Ga DB backed by three N atoms near the Al0.25Ga0.75N(0001)/Al2O3 interface, 0.9 Å into the Al0.25Ga0.75N from interface 1, the Ga face, (0001), of Al0.25Ga0.75N against Al2O3, total charge 0, reaction: among the atoms of Ga-F + H2O, a step that breaks Ga-F, O-Al, Al-F and O-H and forms O-H, Al-O and Al-F by r2SCAN meta-GGA (remark: one path at one site in one model; a more direct path may be much lower; the reactants have a lower arrangement; only H's modes are counted; not checked against measurements) → ZPE correction to the forward barrier (H) -0.052 eV, change in forward barrier height due to zero-point energy, deuterated -0.037 eV, ZPVE correction to the reverse reaction barrier with H -0.022 eV, ΔZPE‡_rev (D) -0.016 eV, ZPE correction to ΔE_rxn with ordinary hydrogen (protium) -0.030 eV, ΔZPE of reaction for D -0.021 eV
regular Si-O bond near the a-La2O3/a-SiO2 interface, 2.7 Å into the amorphous SiO2 from interface 1, total charge 0, reaction: Si-O + HCl → Si-Cl + H-O by r2SCAN meta-GGA (remark: one path at one site in one model; only H's modes are counted; not checked against measurements) → ZPE correction to the forward barrier (H) -0.030 eV, change in forward barrier height due to zero-point energy, deuterated -0.021 eV, ZPVE correction to the reverse reaction barrier with H -0.126 eV, ΔZPE‡_rev (D) -0.089 eV, ZPE correction to ΔE_rxn with ordinary hydrogen (protium) 0.096 eV, ΔZPE of reaction for D 0.068 eV